Al₃V₃N₈ (P6̄)
functional: DFT (r2SCAN)
remark: doubtful: the average over energy may be far from the value at the Fermi level itself, and can even change the other way
density of states within about 0.4 eV of the Fermi energy: 0.154 states/eV per atom

CaF2-type NiSi₂, indium substituting for silicon (In_Si), 1 in 16
functional: DFT-PBEsol
density of states within about 0.4 eV of the Fermi energy: 0.288 states/eV per atom

AlCo (P6̄m2), ruthenium substituting for cobalt (Ru_Co), 1 in 18
functional: DFT-PBEsol
density of states within about 0.4 eV of the Fermi energy: 0.739 states/eV per atom
spin polarization near the Fermi level: -13.85 %
largest local magnetic moment (spin contribution): 0.745 Bohr magnetons

CoNiSi₂ (Pmn2₁)
functional: DFT (LDA)
density of states within about 0.4 eV of the Fermi energy: 0.352 states/eV per atom

Pt₂SSe₃ (Pm), gallium substituting for platinum (Ga_Pt) (next to 2 S and 4 Se), 1 in 8
functional: rev-vdW-DF2
density of states within about 0.4 eV of the Fermi energy: 0.217 states/eV per atom

Fe₂NiAl₃ (P3̄m1)
functional: DFT-PBE
remark: doubtful
density of states within about 0.4 eV of the Fermi energy: 0.562 states/eV per atom

HfTi₂N₃ (P2/m)
functional: DFT-PBEsol
density of states within about 0.4 eV of the Fermi energy: 0.394 states/eV per atom

infinite-layer CaCuO₂, antimony substituting for calcium (Sb_Ca), 1 in 8
functional: DFT-PBE
density of states within about 0.4 eV of the Fermi energy: 0.177 states/eV per atom

β-tin-type InSb (I4̄m2), tin substituting for antimony (Sn_Sb), under -0.8% of biaxial strain in the (001) plane, 6.25% Sn
functional: DFT-PBE
remark: doubtful: the k-mesh, or the interpolation on it, may be too coarse
density of states within about 0.4 eV of the Fermi energy: 0.426 states/eV per atom

ZrWN₂ (P6̄), titanium substituting for zirconium (Ti_Zr) (6-fold site), 11.1% Ti
functional: DFT (r2SCAN)
density of states within about 0.4 eV of the Fermi energy: 0.151 states/eV per atom

SnSi7C6Ge2 (Pm)
functional: WC
density of states within about 0.4 eV of the Fermi energy: 0.111 states/eV per atom

Sr₂TiRuO₆ (P4/mmm)
functional: DFT (r2SCAN)
density of states within about 0.4 eV of the Fermi energy: 0.365 states/eV per atom

PtPdGeSi (Pmn2₁)
functional: DFT (r2SCAN)
density of states within about 0.4 eV of the Fermi energy: 0.254 states/eV per atom

PtPdSe₃Te (P2₁)
functional: rev-vdW-DF2
density of states within about 0.4 eV of the Fermi energy: 0.277 states/eV per atom

1T-TiSe2 (P-3m1), neutral Se vacancy, 27-atom cell
functional: PBE+D3(BJ)
density of states within about 0.4 eV of the Fermi energy: 0.410 states/eV per atom

AuZn (P6₃/mmc)
functional: BLYP
remark: doubtful: the k-mesh, or the interpolation on it, may be too coarse
density of states within about 0.4 eV of the Fermi energy: 0.280 states/eV per atom

SnGeSb₄Te₈ (P2/m)
functional: DFT-PBE
density of states within about 0.4 eV of the Fermi energy: 0.434 states/eV per atom

Hf2Ta3C5 (R-3m), O substituting for C (site 2 of 3), 6.67% O
functional: DFT-PBEsol
density of states within about 0.4 eV of the Fermi energy: 0.255 states/eV per atom

TaSn₂S₃Se₃, iodine substituting for sulfur (I_S) (site 1 of 3) in a sheet, 1 in 9
functional: DFT-PBEsol
density of states within about 0.4 eV of the Fermi energy: 0.312 states/eV per atom

IrPdSi2 (Pmn21)
functional: DFT (LDA)
density of states within about 0.4 eV of the Fermi energy: 0.198 states/eV per atom

Rh₃Si₂ (P3̄m1), neutral interstitial helium (Heᵢ), under -1% of biaxial strain in the (0001) plane, 30-atom cell
functional: DFT (r2SCAN)
density of states within about 0.4 eV of the Fermi energy: 0.208 states/eV per atom

HfZrTi₂Se₈ (P3m1)
functional: rev-vdW-DF2
density of states within about 0.4 eV of the Fermi energy: 0.308 states/eV per atom

BaRuNiAs2 (I-4m2), neutral Ba vacancy, 25-atom cell
functional: DFT-PBEsol
density of states within about 0.4 eV of the Fermi energy: 0.653 states/eV per atom

NiCu₂Li (P4/mmm), gallium substituting for lithium (Ga_Li), 1 in 8
functional: DFT-PBEsol
density of states within about 0.4 eV of the Fermi energy: 0.400 states/eV per atom

NaTiO2 (R3m), Zr substituting for Ti, 1 in 7
functional: DFT-PBEsol
density of states within about 0.4 eV of the Fermi energy: 0.407 states/eV per atom

ZrTi₂TaSi₈ (Pmm2), antimony substituting for silicon (Sb_Si) (site 4 of 8), 6.25% Sb
functional: DFT (LDA)
density of states within about 0.4 eV of the Fermi energy: 0.410 states/eV per atom

TaNbRu₃Co₃ (P4mm)
functional: DFT (LDA)
density of states within about 0.4 eV of the Fermi energy: 1.152 states/eV per atom

PtSeS (P3m1), antimony substituting for sulfur (Sb_S) (site 2 of 3), 8.33% Sb
functional: rev-vdW-DF2
density of states within about 0.4 eV of the Fermi energy: 0.246 states/eV per atom

TaMoSSe₃ (P3m1), chlorine substituting for selenium (Cl_Se) (site 1 of 3), under +1% of biaxial strain in the (0001) plane, 16.7% Cl
functional: PBE+D3(BJ)
density of states within about 0.4 eV of the Fermi energy: 0.190 states/eV per atom

InC (Fm3̄m), neutral carbon vacancy defect (Vac_C), 32-atom cell
functional: DFT-PBEsol
density of states within about 0.4 eV of the Fermi energy: 0.483 states/eV per atom

CrN (I4/mmm), neutral Cr vacancy, 32-atom cell
functional: AM05
remark: doubtful
density of states within about 0.4 eV of the Fermi energy: 0.759 states/eV per atom
spin polarization near the Fermi level: 5.20 %

Ge3Si2C (P3m1)
functional: GFN1-xTB (tight binding)
density of states within about 0.4 eV of the Fermi energy: 0.113 states/eV per atom